PET-OMAD-S (machine-learned potential) predicts that monoclinic In3AlAs4 (Cm, monoclinic) (Cm chemical order, 46% hetero-pairs) has a total energy minus that of the Cm configuration in which 42% of pairs are unlike of -2.927 meV per atom.
WC predicts that monoclinic In3AlSb4 (Cm, monoclinic) (remark: doubtful: it includes the strain energy of another functional's geometry) has a total energy minus that of the Cm configuration in which 42% of pairs are unlike of 4.690 meV per atom.
PET-OMAD-S (machine-learned potential) predicts that monoclinic ScAl3N4 (Pm, monoclinic) has a total energy minus that of the Cm configuration in which 42% of pairs are unlike of -13.78 meV per atom.